{"formula": "gas-phase reaction In(OtBu)3 → In(OtBu)2 + OtBu", "xc": "a collision-limit estimate on ωB97M(2)//PBE0-D3(BJ)", "remark": "not checked against measurements", "log₁₀ of the upper-bound high-pressure-limit rate coefficient in s⁻¹ at 200 °C": -14.4, "log₁₀ of the upper-bound high-pressure-limit rate coefficient in s⁻¹ at 300 °C": -8.2, "log₁₀ of the upper-bound high-pressure-limit rate coefficient in s⁻¹ at 400 °C": -3.9}
{"formula": "a-In–Ga–Zn–O with cation ratio In:Ga:Zn = 5:1:6", "case": "In atom (neighbours O at 2.03, 2.09, 2.10, 2.16 and 2.37 Å; nearest metal In at 3.09 Å; 2.66 Å from the defect) at interstitial H (charge +1; as a hydroxyl; nearest metals In at 2.6 Å, In at 2.6 Å, In at 2.7 Å, In at 2.8 Å and Zn at 3.5 Å)", "xc": "r2SCAN meta-GGA", "remark": "such values missed their lab check, which had only other elements; a learned potential made the glass; includes a lasting rearrangement of the glass", "C_Q(¹¹⁵In) [MHz]": -268, "EFG asymmetry parameter η": 0.49}
{"formula": "Al2O3 (amorphous) on Ga2O3(-201) (β phase)", "case": "model's 27 Al atoms bonded to four O in the amorphous Al2O3 in a stack", "xc": "PBEsol on HSE06 geometries", "remark": "atoms' shifts narrowly missed their lab check; one small model of the interface; the glass has partly ordered; the frozen core made Al's shifts 12% off in test molecules", "⟨ΔEB⟩ of Al 2p (initial state, zero at the mean line inside the amorphous Al2O3) [eV]": 0.10, "minimum initial-state ΔBE(Al 2p) vs. mean line in the a-Al2O3 interior [eV]": -0.46, "maximum Al 2p binding-energy shift in the initial-state approximation, referenced to the mean in the amorphous Al2O3 interior [eV]": 0.58}
{"formula": "otherwise H-covered 4H-SiC(0001) with bilayer steps", "case": "reaction NH3(g) → NH2* + H* (dissociative adsorption) at two neighbouring atoms of a step's edge (bare C and bare C), 2.62 nm² cell", "xc": "transition-state theory on ωB97M-V//r2SCAN+rVV10", "remark": "r2SCAN+rVV10 missed its lab check on barriers; a spin crossing wasn't calculated", "log rate (base 10, s⁻¹ per free site) with the gas at 1 Torr as the initial state, at 1600 °C": 4.7, "log10 k_ads→TS (k in s⁻¹) at 1100 °C": 12.3, "log10 k_ads→TS (k in s⁻¹) at 1350 °C": 12.5, "log10 k_ads→TS (k in s⁻¹) at 1600 °C": 12.6}
{"formula": "P2O5-SiO2 glass with an atomic ratio Si:P of 8:1 (model composition Si32P4O74)", "case": "one Cl2 molecule, at one cell's bottleneck, in a ring of 9 Si and 9 O atoms, centred 1.74 Å from the nearest atom of the undisturbed glass, closest contact Cl to O 2.64 Å", "xc": "r2SCAN+rVV10", "remark": "not checked against measurements; the glass is a bond-switching model", "permeation barrier (highest point on the lowest-barrier path through the glass, relative to the free gas) [eV]": 1.45, "overall diffusion barrier along the optimal minimum-energy path (MEP) through the glass, referenced to the lowest-energy site [eV]": 1.87, "zero-point energy (ZPE) correction to the energy barrier for permeation [eV]": 0.04}
{"formula": "Hf0.5Zr0.5O2 (Pca2₁)", "case": "(111) film at -3% biaxial strain, one quasi-random Hf16Zr16O64 cell, uniform polarization reversal through the tetragonal structure", "xc": "r2SCAN+rVV10", "remark": "the tetragonal structure is distorted", "mean displacement of the anion sublattice relative to the cation sublattice [Å]": 0.614, "Z* of an anion averaged over its travel [e]": -1.97}
{"formula": "F2 adsorbed at the a-Al2O3 surface with an F density of 7.2 per nm²", "case": "coverage 0.90 per nm², intact", "xc": "r2SCAN+rVV10", "remark": "not checked against measurements; one small patch, and a learned potential made the glass; the surface is metastable, as it has a lower form; at best metastable, as a reacted form is lower in r2SCAN+rVV10", "E_slab+ads − E_slab − E_ads,free [eV]": -0.36}
{"formula": "H-passivated Ge(111) (one H per top Ge atom) in which 4.8 H/nm² have been swapped for I", "case": "removal of one surface atom as GeI2(g), 1.25 nm² cell", "xc": "HSE06//r2SCAN+rVV10", "remark": "not checked against measurements; an upper bound", "lowest removal energy found among the sites, with any ligands supplied by the surface [eV]": 3.69}
{"formula": "a-In–Ga–Zn–O with cation ratio In:Ga:Zn = 4:1:1", "case": "In atom (bonded to 4 O at 2.02 to 2.09 Å), defect-free, quenched sample 4", "xc": "r2SCAN meta-GGA", "remark": "such values missed their lab check, which had only other elements; a learned potential made the glass", "C_Q(¹¹⁵In) [MHz]": -149, "EFG asymmetry parameter η": 0.61}
{"formula": "β-MoSi2", "case": "point defect H_i, in the growth that favours it most, with chemical potentials relative to the elements of -0.71 eV for H", "xc": "r2SCAN with HSE06 band edges", "remark": "an unsure finite-size correction; not checked against measurements", "defect formation energy ΔHD,q (q = +1, EF = EV) [eV]": 2.29, "defect formation energy ΔHD,q (q = -1, EF = EV) [eV]": 4.01, "defect formation energy at mid-gap [eV]": 2.56}
{"formula": "amorphous HfO2 with 6.7×10¹⁴ OH/cm²", "case": "reaction O-H* + HfCp(NMe2)3 → O-Hf(C5H5)(NMe2)2* + HNMe2 (HfCp(NMe2)3 = (cyclopentadienyl)tris(dimethylamido)hafnium) at a full inhibitor layer of butanoic acid (bound by nPrCOOH + OH* → C4H7O2* + H2O; 5.0 per nm²), less one molecule per cell,, 1.19 nm² cell", "xc": "ωB97M-V//r2SCAN+rVV10", "remark": "not checked against measurements; a surface atom is drawn up, over an unknown barrier; one patch of a glass that a learned potential made", "reaction energy from the separated reactants to the adsorbed products [eV]": -0.33, "reaction energy to the fully separated products, referenced to the separated reactants [eV]": -0.16}
{"formula": "MgO", "case": "point defect Fe_i, charge +1, 3 unpaired electrons", "xc": "HSE06 hybrid DFT", "minimum iron–oxygen separation within the combined coordination environment of Fe and its starting site [Å]": 1.78, "iron–oxygen separation (2nd–3rd closest O atoms neighbouring Fe or its initial position) [Å]": 1.95, "minimum iron–magnesium separation within the combined coordination environment of Fe and its starting site [Å]": 2.11, "iron–magnesium separation (2nd–3rd closest Mg atoms neighbouring Fe or its initial position) [Å]": 2.27, "interatomic distance between Fe and the 4th nearest of the oxygen atoms neighboring it or its starting position [Å]": 2.40}
{"formula": "P42/nmc-phase HfO2 with 12.5% Gd and 6.25% Ti cation substitution, compensated by vacancies on 3.12% of the O sites", "case": "stress-free, one quasi-random Hf26Gd4Ti2O62 cell", "xc": "HSE06 on r2SCAN+rVV10 geometries", "remark": "not checked against measurements; the polar phase is strongly distorted; the tetragonal cell is distorted, and is tetragonal only on average; nearer to cubic than to tetragonal; 4f levels left out", "ΔE_HOMO relative to the polar Pca2_1 phase, aligned at the anions [eV]": -0.07, "ΔE_CBM vs polar Pca21 phase (anion alignment) [eV]": 0.05}
{"formula": "a-Si3N4 with 4.3 NH2/nm² and 4.3 NH/nm²", "case": "tricarbonyl(1,3-cyclohexadiene)ruthenium adsorbed on a full inhibitor layer of butanal (bound by butanal → C4H8O*; 0.9 per nm²), 1.16 nm² cell, gas at 10 Pa", "xc": "transition-state theory on rev-vdW-DF2//r2SCAN+rVV10", "remark": "not checked against measurements; one patch of a glass that a learned potential made; the slab has a lower form; with estimated vibrations", "log10(equilibrium coverage) of the molecularly adsorbed species at 250 °C, as a fraction of sites and with reactions neglected": -8.3}
{"formula": "WSi2(102)", "sg": "I4/mmm", "case": "outer planes as cut: W/Si/Si/W at depths of 0.0/0.4/0.8/1.2 Å, axes: 3.2 × 3.2 × 7.9 Å", "xc": "RPBE//rev-vdW-DF2", "remark": "not checked against measurements", "E_surf (at mid-range chemical potentials) [J/m2]": 2.89}
{"formula": "a 3-atom Co cluster on monolayer WS2", "case": "lowest form found, unreacted with the surface", "xc": "r2SCAN+rVV10", "remark": "this method missed its lab check; rests on an intact structure that is metastable against reacting with the surface; the reference is hcp Co, though this method puts fcc lower", "energy per atom above the bulk-metal reference [eV]": 2.33}
{"formula": "diamond cubic Si", "sg": "Fd-3m", "case": "Al on Si's site next to B on Si's site, in its lowest form at each charge", "xc": "HSE06 hybrid DFT", "remark": "the pair may not be bound", "(2-/-) thermodynamic transition level above the valence band edge [eV]": 0.46, "shift per unit pressure of the (-1/-2) defect level measured from the valence band edge, ET − EV [meV/GPa]": -7, "shift per unit pressure of the (-1/-2) trap depth measured from the conduction band edge, EC − ET [meV/GPa]": -11}
{"formula": "anion-substituted WZ AlN ([As] = 8.33% of anions)", "case": "stress-free, Al48N44As4 cell, single domain", "xc": "DFT (PBEsol)", "remark": "the same calculation in r2SCAN+rVV10 missed its lab check", "piezoelectric coefficient d33 [pm/V]": 5.4, "piezoelectric coefficient d31 [pm/V]": -2.1, "piezoelectric coefficient d15 [pm/V]": -3.3, "d33,f piezo coefficient of a clamped thin film (c-axis direction) [pm/V]": 4.25}
{"formula": "bare TiC(100) against amorphous HfO2 terminated by 6.7 OH per nm²", "case": "initial uptake of MoO2Cl2 with no inhibitor, precursor at 10 Pa", "xc": "transition-state theory on rev-vdW-DF2//r2SCAN+rVV10 (no better than guessing on published processes)", "remark": "this method missed its lab check on sticking probabilities; first steps on ideal surfaces, not a film's selectivity; one patch of a glass that a learned potential made; the limits are for a further step that takes 1 s or no time; this approach missed its lab check on selectivity; uptake on TiC(100) may be too high", "lower limit of log10 of the uptake rate on TiC(100) over that on HfO2 at 550 °C": -3.9, "upper-bound log10 uptake-rate ratio TiC(100)/HfO2 at 550 °C": 0.4}
{"formula": "bixbyite In2O3", "case": "point defect Te_O, charge 0, atom: O with 4 In at 2.07 to 2.25 Å, 4.4 Å from the defect", "xc": "PBEsol ΔSCF on r2SCAN geometries", "remark": "such values missed their lab check", "change in oxygen 1s binding energy from its perfect-crystal value [eV]": 0.39}
{"formula": "a-In–Ga–Zn–O with cation ratio In:Ga:Zn = 1:3:2", "case": "Ga atom (with a share of the trapped electrons; neighbours O at 1.88, 1.90 and 2.03 Å; nearest metal Zn at 2.47 Å; 1.57 Å from the defect) at an O vacancy holding one H (charge -1; as H on metal; the missing O was bonded to 1 Ga and 3 Zn; nearest metals Ga at 1.6 Å, Zn at 1.6 Å, Ga at 2.0 Å, Ga at 3.2 Å and Ga at 3.3 Å)", "xc": "r2SCAN meta-GGA", "remark": "a learned potential made the glass; it may ionize in a larger cell; metals trap two of the electrons, and in HSE06 such forms are almost never as stable as charge +1", "sphere-projected s population difference for the same atom (defective minus defect-free)": 0.15}
{"formula": "amorphous indium-gallium oxide (1:5 In:Ga)", "case": "O atom (bonded to 1 In and 2 Ga; 2.72 Å from the defect) at an O vacancy (charge 0; the missing O was bonded to 1 In and 3 Ga; nearest metals Ga at 1.3 Å, In at 2.2 Å, Ga at 2.4 Å, Ga at 3.0 Å and In at 3.5 Å)", "xc": "LAK on r2SCAN geometries", "remark": "such values missed their lab check; a learned potential made the glass", "¹⁷O quadrupole coupling constant (C_Q) [MHz]": 3.52}
{"formula": "reaction Ta((CH3)3CN)(N(CH3)2)* → Ta(N(CH3)2)* + (CH3)3CN* on Si-terminated TaSi2(10-12)", "xc": "rev-vdW-DF2", "remark": "this method missed its lab check", "activation energy (Ea) relative to the adsorbed reactant state [eV]": 1.56}
{"formula": "an isolated pair of neutral Kr and Tc atoms", "case": "lowest electronic state found, head-on collision, by centre-of-mass energy", "xc": "scalar-relativistic CCSD(T)", "remark": "not checked against measurements; less sure, as one determinant describes the pair poorly", "classical turning point at 3 eV [Å]": 2.091}